Computed values

At the r2SCAN level, SrMgPd (Pnma, No. 62) shows a resistivity at 300 K of 14 μΩ cm.

At the r2SCAN level, BiAu<sub>3</sub>O<sub>6</sub> (C2/m, No. 12) (at 300 K) shows a median free path (heat carriers) of 15 nm, a median speed (heat carriers) of 2.2 km/s and a median lifetime (heat carriers) of 6.7 ps.